Calculated properties

## slab model of the tetragonal HfO2 (101) surface (P42/nmc, free-standing, 3 cation layers), both surfaces with 4 × (2 F in place of one O) per 45 Å² cell each, indexed to a 3.6 Å × 3.6 Å × 5.2 Å cell
HSE06 on r²SCAN+rVV10 geometries results
remark: not checked against measurements; it may have no barrier to the lower form; only metastable; the k-mesh can miss a band edge
E_vac − E_CBM(bulk) averaged over both faces: 5.23 eV

## a free-standing (-111) film of 2 cation layers cut from monoclinic (P21/c) ZrO2, with 4 H2O taken up on each face per 44 Å² cell
one-shot HSE06 on r²SCAN+rVV10 orbitals and geometries results
remark: not checked against measurements; some molecules are loosely bound and turn easily; sensitive to the arrangement of H; the k-mesh can miss a band edge
E_vac − E_CBM(bulk) averaged over both faces: 0.95 eV

## substrate-free Hf0.5Zr0.5O2 film 2 cation layers thick, cut parallel to the (-111) plane of the monoclinic P21/c crystal, clean surfaces, Hf and Zr occupying alternate lattice planes
one-shot HSE06 on r²SCAN+rVV10 orbitals and geometries results
remark: not checked against measurements; the k-mesh can miss a band edge
E_vac − E_CBM(bulk) at the surface with the higher vacuum level: 2.34 eV
electron affinity (EA) based on the bulk conduction band edge, on the side where the vacuum level is lower: 2.28 eV